| compound | case | method | remark | isotropic ²⁹Si hyperfine coupling a [MHz] | axial ²⁹Si hyperfine coupling b (A∥ = a + 2b) [MHz] |
|---|---|---|---|---|---|
| diamond cubic silicon | iron in an interstitial position paired with aluminum at a substitutional site, charge 0, spin 3/2, about Cs symmetry, nucleus: Si with 3 Si at 2.35 to 2.36 Å, 1 Al at 2.49 Å and 1 Fe at 2.68 Å, 2.68 Å from the atom with the most spin | PBEsol on HSE06 geometries | the isotropic part lacks core polarization | -11.7 | -2.98 |